Calculated properties

r2SCAN+rVV10+SOC predicts that a neutral W vacancy in Ti2W (space group I4/mmm) (27-atom cell) has a DOS near E_F (about ±0.4 eV) of 1.482 states/eV per atom.

r2SCAN+D3(BJ)-ATM gives cubic perovskite BaNbO₃ (space group Pm3̄m) (remark: doubtful) a DOS near E_F (about ±0.4 eV) of 0.288 states/eV per atom.

DFT (PBEsol) predicts that Li substituting for Al (site 2 of 2) in D022 VAl3 (space group I4/mmm) (1 in 27) (remark: doubtful: the average over energy may be far from the value at the Fermi level itself, and can even change the other way) has a DOS near E_F (about ±0.4 eV) of 0.367 states/eV per atom.

BEEF-vdW gives Zr_Ta in TaVW₄Mo₂ (space group P4̄m2) (1 in 4) a DOS near E_F (about ±0.4 eV) of 0.509 states/eV per atom.

DFT (PBEsol) gives La₂Ni₂Zn (space group Immm) a DOS near E_F (about ±0.4 eV) of 0.799 states/eV per atom.

DFT (PBEsol) predicts that Rh substituting for Co in IrCo2Ni (space group P4/mmm) (1 in 16) has a DOS near E_F (about ±0.4 eV) of 1.339 states/eV per atom, a spin polarization near the Fermi level of -16.57 %, a total spin magnetic moment of the cell of 31.2 μB and a highest spin magnetic moment among all atomic sites of 1.647 μB.

DFT (PBEsol) predicts that Sn₂GeTe₄ (space group C2/m) has a DOS near E_F (about ±0.4 eV) of 0.397 states/eV per atom, a G_VRH of 14.29 GPa, a modulus of elasticity (Hill average) of 37.89 GPa, a VRH Poisson's ratio of 0.326, a polycrystalline P-wave velocity of 2.926 km/s and a polycrystalline transverse sound velocity of 1.488 km/s.

hybrid DFT (HSE06) gives C substituting for N in Mo3N2 (space group R-3m) (1 in 14) a DOS near E_F (about ±0.4 eV) of 0.361 states/eV per atom.

DFT (r2SCAN) gives a neutral Ga vacancy in Mg4RhGa (space group I4/mcm) (24-atom cell) a DOS near E_F (about ±0.4 eV) of 0.390 states/eV per atom.

DFT (PBEsol) gives Co_Cu (12-fold site) in Ag₅Cu₃ (space group C2/m) (1 in 9) (remark: doubtful) a DOS near E_F (about ±0.4 eV) of 0.372 states/eV per atom.

DFT (PBEsol) predicts that v_Hf⁰ (next to 6 N) in Hf₄BN₃ (space group Pm3̄m) (32-atom cell) has a DOS near E_F (about ±0.4 eV) of 0.203 states/eV per atom.

MS-B86bl predicts that In_Si in Ti₅Si₃ (space group P6₃/mcm) (1 in 12) has a DOS near E_F (about ±0.4 eV) of 0.665 states/eV per atom.

WC predicts that BaAlGe (space group P6₃/mmc) has a DOS near E_F (about ±0.4 eV) of 0.512 states/eV per atom.

DFT (PBEsol) predicts that Sr4Zn2AlSi5 (space group P-6m2) has a DOS near E_F (about ±0.4 eV) of 0.400 states/eV per atom.

rev-vdW-DF2 gives Sb_Si (5-fold site) in ordered BaAl₂Si₁.₅Ge₀.₅ (space group C222) (1 in 9) a DOS near E_F (about ±0.4 eV) of 0.366 states/eV per atom.

DFT (r2SCAN) predicts that a neutral Gd vacancy (6-fold site) in GdCo3Ga2 (space group P6/mmm) (36-atom cell) has a DOS near E_F (about ±0.4 eV) of 0.656 states/eV per atom, a spin polarization near the Fermi level of -24.53 % and a highest spin magnetic moment among all atomic sites of 6.896 μB.